Simulation summary

1. Ti6C4Bi in Cmcm: r2SCAN d_NN(Ti–C) 2.05 Å, d_NN(Ti–Bi) 2.75 Å
2. Na₅CoO₂Se in P4/mmm: r2SCAN ΔH_f -1.27 eV atom⁻¹
3. C₂₂H₄₀N₂O₄ in P1̄: r2SCAN+rVV10 m_e* 8.50 m_e
4. Rb₃AuS₂ in R3̄c: r2SCAN+rVV10 average Bader charge of Rb 0.79 e, average Bader charge of Au -0.18 e, average Bader charge of S -1.10 e